* Ru2BiLaO7 (Imma): r2SCAN avg. Bader charge (La) 2.17 e, avg. Bader charge (Bi) 1.96 e, avg. Bader charge (Ru) 1.87 e, avg. Bader charge (O) -1.12 e
* Pt4PdSr2Sb3 (P-4m2): r2SCAN avg. Bader charge (Sr) 1.46 e, avg. Bader charge (Pd) -0.24 e, avg. Bader charge (Pt) -0.95 e, avg. Bader charge (Sb) 0.38 e
* Pd5GeSb (P4/mmm): r2SCAN avg. Bader charge (Pd) -0.22 e, avg. Bader charge (Ge) 0.51 e, avg. Bader charge (Sb) 0.57 e
* Al2AgMgBa (Imm2): r2SCAN avg. Bader charge (Ba) 1.19 e, avg. Bader charge (Mg) 1.38 e, avg. Bader charge (Ag) -1.52 e, avg. Bader charge (Al) -0.53 e
* Sc5Mg4Hf (P4/mmm): r2SCAN avg. Bader charge (Sc) 0.86 e, avg. Bader charge (Mg) -0.69 e, avg. Bader charge (Hf) -1.55 e
* MnVP2 (Pmc2_1): r2SCAN avg. Bader charge (V) 1.21 e, avg. Bader charge (Mn) 0.86 e, avg. Bader charge (P) -1.03 e
* C9H9Br3 (P-1): r2SCAN+rVV10 avg. Bader charge (C) -0.02 e, avg. Bader charge (H) 0.05 e, avg. Bader charge (Br) -0.09 e
* Co2EuSi2 (I4/mmm): r2SCAN avg. Bader charge (Eu) 1.36 e, avg. Bader charge (Co) -0.57 e, avg. Bader charge (Si) -0.11 e
* V23C6 (Fm-3m): r2SCAN avg. Bader charge (V) 0.51 e, avg. Bader charge (C) -1.96 e
* MgBaHF3 (Cmcm): r2SCAN avg. Bader charge (Ba) 1.71 e, avg. Bader charge (Mg) 1.75 e, avg. Bader charge (H) -0.79 e, avg. Bader charge (F) -0.89 e
* Rh4MgSc3 (R-3m): r2SCAN avg. Bader charge (Sc) 1.57 e, avg. Bader charge (Mg) 1.57 e, avg. Bader charge (Rh) -1.57 e
* CaLaPd2Pt6B2 (P6/mmm): r2SCAN avg. Bader charge (Ca) 1.46 e, avg. Bader charge (La) 1.74 e, avg. Bader charge (Pd) -0.29 e, avg. Bader charge (Pt) -0.56 e, avg. Bader charge (B) 0.37 e
* InCuPoSe (I2_12_12_1): r2SCAN+rVV10 avg. Bader charge (Cu) 0.29 e, avg. Bader charge (In) 0.84 e, avg. Bader charge (Po) -0.36 e, avg. Bader charge (Se) -0.77 e
* Ag2In2GeSe6 (Cc): r2SCAN+rVV10 avg. Bader charge (Ag) 0.37 e, avg. Bader charge (In) 1.14 e, avg. Bader charge (Ge) 1.05 e, avg. Bader charge (Se) -0.68 e
* ScYLa (P4/nmm): r2SCAN avg. Bader charge (La) 0.03 e, avg. Bader charge (Y) 0.43 e, avg. Bader charge (Sc) -0.46 e
* V2TlCs3Cl9 (C2/m): r2SCAN+U+rVV10 avg. Bader charge (Cs) 0.88 e, avg. Bader charge (Tl) 0.75 e, avg. Bader charge (V) 1.64 e, avg. Bader charge (Cl) -0.74 e